{"formula": "Ba15VGe16Si16", "sg": "P1", "xc": "r²SCAN", "bulk modulus B [GPa]": 51}
{"formula": "Ti6AuGa", "sg": "Pm-3", "xc": "r2SCAN+rVV10", "bulk modulus B [GPa]": 134}
{"formula": "ScZr2Te4", "sg": "C2/m", "xc": "r2SCAN+rVV10", "bulk modulus B [GPa]": 60}
{"formula": "triclinic IrGa₇Cu₈O₁₆", "sg": "P1", "xc": "r²SCAN", "bulk modulus B [GPa]": 93}